First-principles data

crystal	case	theory	remark	result
bare RuAl(110) surface	surface Ru atom (bonded to 6 Al and 4 Ru, and to 2 C of the adsorbate; 0.2 Å above the adsorbate-free surface's top heavy atom) beside intact adsorbed C2H4, surface concentration Γ = 1.00 nm⁻²	PBEsol ΔSCF on r2SCAN+rVV10 geometries	its lab check passed, but had no case like this	Ru 3d5/2 core-level shift with respect to the substrate line 0.34 eV
O(2×2)/Ru(0001) surface with hcp-site O at 1/4 ML coverage	Ru atom (bonded to 10 C) of intact adsorbed (benzene)(1,3-cyclohexadiene)ruthenium, surface concentration Γ = 0.99 nm⁻²	RPBE ΔSCF on r2SCAN+rVV10 geometries	not checked against measurements; less sure for a transition metal in a compound	core-level Ru 3d5/2 binding-energy shift (relative to Ru bonded to 10 C in gaseous Ru(C6H6)(chd), after adding the adsorbate-free surface's work function) -0.29 eV